Computed values

At the hybrid DFT (HSE06) level, InGaAs2 in Cm (Cm order with 39% unlike pairs) (remark: doubtful: it includes the strain energy of another functional's geometry) shows a relative energy vs. the Cm ordering with 56% heteroatomic pairs of 3.924 meV atom⁻¹.